crystal	symmetry	theory	remark	K0 [GPa]
TaNb5As2P4	Imm2	GGA-PBEsol	-	196
copper indium antimonide Cu2InSb2	P-3m1	PET-OMat-S (machine-learned potential)	doubtful: it relaxed to a cell whose proportions differ from the given one's by over 8%	47
MgBi2Te4	R-3m	HSE06+D3(BJ)	-	45
CaCuGeSi2	I4mm	PET-OMat-S (machine-learned potential)	-	74
francium potassium bromide FrK3Br4	Cmmm	GGA-PBEsol	-	14
Ca2MgTeO6	C2/m	SevenNet-0+D3(BJ) (machine-learned potential)	-	130
BaSbAsO6	P312	LDA	-	112
barium aluminum selenide BaAl2Se4	I422	PET-OMat-S+D3(BJ) (machine-learned potential)	-	33
ZrNiSi2	P4/nmm	GGA-PBEsol	-	145
IrPt2Ni	Pmmm	r²SCAN	doubtful	264
HfZrMoZn intermetallic	P4mm	GGA-PBEsol	-	132
Sr2Au3Ga intermetallic	Pmm2	HSE	-	46